Computed values

- wurtzite-type GaN with zinc substituted on 25% and tin on 25% of the cation sites, stress-free, one quasi-random Ga24Zn12Sn12N48 cell: r2SCAN (remark: the same calculation in r2SCAN+rVV10 missed its lab check; the gap is narrow, which makes responses unsure) ε∞ (E ⊥ c) 6.96, high-frequency dielectric constant parallel to the c axis 7.31
- w-ZnO with 2.08% Ce and 2.08% compensating vacancies on the cation sublattice, stress-free, one quasi-random Zn46CeO48 cell: r2SCAN+rVV10 (remark: this method missed its lab check) ε∞ (E ⊥ c) 4.44, high-frequency dielectric constant parallel to the c axis 4.52
- wurtzite Al0.67Sc0.33N with Ca on 8.33% of the cation sites and Ti on 8.33% of the cation sites, stress-free, one quasi-random Al24Sc16Ti4Ca4N48 cell: HSE06 (remark: the same calculation in r2SCAN+rVV10 missed its lab check) ε∞ (E ⊥ c) 5.07, high-frequency dielectric constant parallel to the c axis 5.34